Calculated properties

According to rVV10, aluminum boride (Al₂B) [P6₃/mmc] has a ΔEf of 0.19 eV/atom.
At the MACE-MPA-0 (machine-learned potential) level, barium gold phosphide (Ba₂AuP) [Fm-3m] shows a ΔEf of -0.86 eV/atom.
At the LDA level, barium lead tungsten oxide (BaPbW₂O₈) [I-4m2] (remark: doubtful: it includes the strain energy of another functional's geometry) shows a ΔEf of -2.51 eV/atom.
According to SevenNet-l3i5 (machine-learned potential), cesium sodium lithium fluoride (Cs₂Na₃LiF₆) [C2] has a ΔEf of -2.73 eV/atom.
According to r2SCAN+rVV10, intermetallic MoCu₂Ni [P4/mmm] (remark: doubtful: a missing or small moment may come from starting with too little spin, or none) has a ΔEf of 0.42 eV/atom.
According to LDA, intermetallic ZnAu₃ [Pm-3m] has a ΔEf of -0.13 eV/atom.
At the BEEF-vdW level, lead bismuth niobium oxide (Pb₂BiNbO₆) [P4/mmm] shows a ΔEf of -1.53 eV/atom.
According to PET-OMAD-S+D3(BJ) (machine-learned potential), Sc2InY3N6 [P-3m1] has a ΔEf of -1.71 eV/atom.
At the AM05 level, Au₂SrSiSSe₃ [P1] shows a ΔEf of -0.68 eV/atom.
At the LDA level, Cu3Si [P4/mmm] (remark: doubtful: it includes the strain energy of another functional's geometry) shows a ΔEf of -0.09 eV/atom. Measurements on Cu3Si (phase not stated) find a formation enthalpy of -13.6 kJ/mol.
According to HSE, intermetallic In₇Pb₂ [P-31m] has a ΔEf of 0.00 eV/atom.
At the MACE-MPA-0 (machine-learned potential) level, Ba₂GeS₄ [Ama2] shows a ΔEf of -1.43 eV/atom.
At the r2SCAN+SOC level, intermetallic Ta₂Nb₂Au [C2/m] shows a ΔEf of -0.06 eV/atom.
At the PET-OMat-S+D3(BJ) (machine-learned potential) level, bismuth gallium telluride (BiGaTe₃) [Cmc2₁] shows a ΔEf of -0.21 eV/atom.
At the GGA-PBEsol level, barium calcium niobium sulfide (Ba₂CaNbS₆) [C2/m] shows a ΔEf of -1.56 eV/atom.
According to MACE-MPA-0 (machine-learned potential), hafnium nickel germanide (HfNi₆Ge) [P-6m2] has a ΔEf of -0.32 eV/atom.
At the r2SCAN+rVV10 level, beryllium mercury manganese selenide (BeHgMnSe₃) [Imm2] (remark: not the ground state; doubtful: it includes the strain energy of another functional's geometry) shows a ΔEf of -0.62 eV/atom.
At the r2SCAN+D3(BJ)-ATM level, Ba4N2HCl [R-3m] shows a ΔEf of -1.18 eV/atom.
At the GGA-PBEsol level, intermetallic BaPt₂Zn₂ [I4/mmm] shows a ΔEf of -0.59 eV/atom.
According to WC, silver gold indium sulfide (AgAuIn₂S₄) [I-4] has a ΔEf of -0.36 eV/atom.
At the optB88-vdW level, lead germanide (PbGe₄) [R3m] (remark: doubtful: it includes the strain energy of another functional's geometry) shows a ΔEf of 0.17 eV/atom.
According to LDA, rubidium scandium oxide (RbScO₂) [P4/nmm] has a ΔEf of -3.01 eV/atom.
According to vdW-DF-C09, intermetallic Pd₂Pt₂Al [C2/m] (remark: doubtful: it includes the strain energy of another functional's geometry) has a ΔEf of -0.52 eV/atom.
At the PET-OMat-S (machine-learned potential) level, beryllium osmium silicide (BeOsSi) [I4mm] shows a ΔEf of -0.48 eV/atom.